RPBE//rev-vdW-DF2 predicts that the reaction SiCl2CH3* → SiClCH3* + Cl* on Ni(111) (remark: not checked against measurements) has a reaction energy relative to isolated adsorbed species, without coadsorbate interactions of -0.45 eV.

RPBE//rev-vdW-DF2 predicts that the reaction RhO(acac)* → RhO* + acac* on Rh(211) (acac: acetylacetonate) (remark: this method puts whole depositions too far uphill) has a reaction energy relative to isolated adsorbed species, without coadsorbate interactions of -0.34 eV.

HSE06-D3(BJ)//r2SCAN+rVV10 gives the reaction [C8H17S]* + MoCl5 → Cl* + [C8H17S]MoCl4 at a full inhibitor layer of 1-octanethiol (bound by OctSH + OH* → C8H17S* + H2O; 4.5 per nm²) on amorphous Al₂O₃ surface bearing 7.2 OH groups per nm² (1.11 nm² cell) (remark: not checked against measurements; one patch of a glass that a learned potential made; the slab has a lower form) a ΔE, separated reactants → adsorbed products of -1.35 eV.

RPBE//rev-vdW-DF2 predicts that the reaction HBr* → Br* + H* on W(110) (remark: not checked against measurements) has a reaction energy relative to isolated adsorbed species, without coadsorbate interactions of -2.34 eV.

HSE06-D3(BJ)//r2SCAN+rVV10 gives the reaction Cl* + H* → HCl(g) (recombinative desorption) at neighbouring atoms of two dimers in one row (Si-Cl and Si-H) on otherwise H-covered Si(001)-2×1, with one Ga atom just under the site (2.36 nm² cell) (remark: not checked against measurements) a net reaction energy to the desorbed, separated products of 2.22 eV.

rev-vdW-DF2 gives *CH₄ → *CH₃ + *H over Ru(0001) (remark: not checked against measurements) a reaction energy relative to isolated adsorbed species, without coadsorbate interactions of -0.52 eV.

RPBE//r2SCAN+rVV10 predicts that the etch step (*Si)SiF3 + H2O(g) → *SiH + SiF3(OH)(g) (H2O breaking the last Si-Si back bond; once the site has reacted with 2 F2) on (2×1) Si(100) with one fluorine atom chemisorbed on each atom of the surface dimers (1.18 nm² cell) (remark: not checked against measurements; may include the relief of strain in an etched pit) has a ΣE(isolated products) − ΣE(isolated reactants) of -1.77 eV, an energy of the adsorbed products relative to the separated reactants of -1.52 eV and an E_des of the gaseous product of -0.24 eV.

r2SCAN+rVV10//rev-vdW-DF2 predicts that the reaction PH3* → PH2* + H* on Ni-terminated δ-Ni2Si(100) (axes b < a < c) (remark: not checked against measurements) has a reaction energy relative to isolated adsorbed species, without coadsorbate interactions of -0.49 eV.

rev-vdW-DF2 predicts that the reaction HCl* + O* → OH* + Cl* on Ru/Si-terminated CsCl-type RuSi(110) (remark: not checked against measurements) has a reaction energy relative to isolated adsorbed species, without coadsorbate interactions of -0.68 eV.

PBE0-D3(BJ) on r2SCAN+rVV10 geometries predicts that the reaction Ga-O + HF → Ga-F + H-O of one molecule with one Ga-O bond in amorphous InGaZnO4 (at one 2 Å bond picked for a low transition state, with the attacked Ga bonded to 5 O, and the leaving O to 2 Ga and 2 In at angles of 93°, 100° and 121° to the bond) (remark: the same calculation in r2SCAN+rVV10 missed its lab check on reaction energies; a learned potential made the glass; other bonds change too; the search is unsure in glasses with a metal; the molecule splits at another bond first; the attacked bond doesn't fully break) has an energy change on reaction, starting from the free gas and the gas-free glass (negative when favoured) of -0.91 eV.

r2SCAN+rVV10//rev-vdW-DF2 predicts that the reaction Rh(acac)3* + H* → Rh(acac)2* + Hacac* on Al/Rh-terminated RhAl(110) (Hacac: acetylacetone (enol), acac: acetylacetonate) (remark: this method puts whole depositions too far uphill) has a reaction energy relative to isolated adsorbed species, without coadsorbate interactions of -2.02 eV.

optB88-vdW//rev-vdW-DF2 gives the reaction Mo(N(CH3)2)2* + H* → Mo(N(CH3)2)* + HN(CH3)2* on Mo(110) (remark: this method puts whole depositions too far uphill) a reaction energy relative to isolated adsorbed species, without coadsorbate interactions of 1.30 eV.

optB88-vdW//rev-vdW-DF2 gives the reaction Cu(hfac)* → Cu* + hfac* on Al-terminated θ-CuAl2(001) (hfac: hexafluoroacetylacetonate) (remark: this method puts whole depositions too far uphill; the surface itself rearranges) a reaction energy relative to isolated adsorbed species, without coadsorbate interactions of -0.40 eV.

rev-vdW-DF2//r2SCAN+rVV10 predicts that the reaction Br* + H* → HBr(g) (recombinative desorption) at two neighbouring rebonded atoms at a step's foot (Si-Br and Ge-H) on stepped silicon (001)-(2×1) surface, rebonded SB edge structure, all other surface sites capped by Cl (4.73 nm² cell) (remark: not checked against measurements) has a net reaction energy to the desorbed, separated products of 2.75 eV, a ΔE_rxn (adsorbed products, before desorption) of 1.94 eV and a ΔE_des of the gaseous product of 0.82 eV.

RPBE//rev-vdW-DF2 gives the reaction Ti(N(CH3)2)4* → Ti(N(CH3)2)3* + N(CH3)2* on Si-terminated C49-TiSi2(021) (axes a < c < b) (remark: this method puts whole depositions too far uphill) a reaction energy relative to isolated adsorbed species, without coadsorbate interactions of -1.08 eV.

rev-vdW-DF2 on r2SCAN+rVV10 geometries predicts that the reaction Si-O + NH3 → Si-NH2 + H-O of one molecule with one Si-O bond in amorphous SiO₂ structure of typical density obtained via bond-switching moves (at one 1.61 Å bond picked as typical, with the attacked Si bonded to 4 O, and the leaving O to 2 Si at an angle of 146° to the bond) (remark: the same calculation in r2SCAN+rVV10 missed its lab check on reaction energies; the glass is a bond-switching model; other bonds change too) has an energy change on reaction, starting from the free gas and the gas-free glass (negative when favoured) of 0.98 eV.